Calculated properties

VAg3O4 (C2/c, monoclinic)
functional: r2SCAN
splitting of the top two valence bands: 0.37 eV

NaCsTe (P4/nmm, tetragonal)
functional: r²SCAN+rVV10
splitting of the top two valence bands: 0.00 eV

Na2CdTiF8 (Cmmm)
functional: r2SCAN
splitting of the top two valence bands: 0.34 eV

Rb2GaBS4 (Fddd)
functional: r²SCAN+rVV10
splitting of the top two valence bands: 0.00 eV

KPdPSe4 (I4/mcm)
functional: r²SCAN+rVV10
splitting of the top two valence bands: 0.32 eV

Au2AgCsSe2 (C2/m, monoclinic)
functional: r²SCAN+rVV10
splitting of the top two valence bands: 0.54 eV

Al5CuSe8 (P-42m, tetragonal)
functional: r2SCAN
splitting of the top two valence bands: 0.00 eV

C24H26N6O4 (P-1)
functional: r²SCAN+rVV10
splitting of the top two valence bands: 0.60 eV

KLiMgBr4 (P21/m)
functional: r²SCAN+rVV10
splitting of the top two valence bands: 0.14 eV

SnSrF6 (Fm-3m, cubic)
functional: r2SCAN
splitting of the top two valence bands: 0.00 eV

ScZn2AsO6 (C2/c, monoclinic)
functional: r2SCAN
splitting of the top two valence bands: 0.00 eV

AgRbBrCl (Cmcm, orthorhombic)
functional: r²SCAN+rVV10
splitting of the top two valence bands: 0.00 eV